SnSi4Ge5 (space group I-4); DFT-PBEsol; elastic constant C13 50.19 GPa; elastic constant C33 125.8 GPa; elastic constant C44 62.01 GPa; Poisson's ratio (Hill average) 0.225; Vickers hardness (empirical estimate) 7.650 GPa; longitudinal speed of sound in a polycrystal 5.720 km/s
wurtzite AlP (space group P63mc, #186); DFT-r2SCAN; elastic constant C13 43.98 GPa; elastic constant C33 185.8 GPa; elastic constant C44 41.02 GPa; Poisson's ratio (Hill average) 0.267; Vickers hardness (empirical estimate) 7.537 GPa; longitudinal speed of sound in a polycrystal 8.194 km/s; vs experiment: AlP (F-43m): microindentation hardness = 5.5 GPa
Br6PbSn (space group R3, #146); PBE+D3(BJ); elastic constant C13 6.12 GPa; elastic constant C33 17.22 GPa; elastic constant C44 5.96 GPa; Poisson's ratio (Hill average) 0.299
ordered Sc0.5In0.5N (space group P-4m2, #115); revPBE; elastic constant C13 104.2 GPa; elastic constant C33 151.6 GPa; elastic constant C44 61.34 GPa; Poisson's ratio (Hill average) 0.340; longitudinal speed of sound in a polycrystal 6.029 km/s; transverse speed of sound in a polycrystal 2.968 km/s
Al2CuNi (space group P4/mmm, #123); revPBE; elastic constant C13 120.0 GPa; elastic constant C33 153.8 GPa; elastic constant C44 109.9 GPa; Poisson's ratio (Hill average) 0.305; longitudinal speed of sound in a polycrystal 6.171 km/s; transverse speed of sound in a polycrystal 3.267 km/s
Br4PbSn (space group R-3m, #166); DFT (LDA); elastic constant C13 19.41 GPa; elastic constant C33 28.12 GPa; elastic constant C44 12.55 GPa; Poisson's ratio (Hill average) 0.331
ordered AlP0.5As0.5 (space group R3m, #160); revPBE+D3(BJ); elastic constant C13 43.51 GPa; elastic constant C33 166.5 GPa; elastic constant C44 40.50 GPa; Poisson's ratio (Hill average) 0.269; Vickers hardness (empirical estimate) 6.975 GPa; longitudinal speed of sound in a polycrystal 6.780 km/s
InAl2As3 (space group P3m1); DFT-PBEsol; elastic constant C13 35.96 GPa; elastic constant C33 128.1 GPa; elastic constant C44 29.99 GPa; Poisson's ratio (Hill average) 0.278; Vickers hardness (empirical estimate) 5.185 GPa; longitudinal speed of sound in a polycrystal 5.024 km/s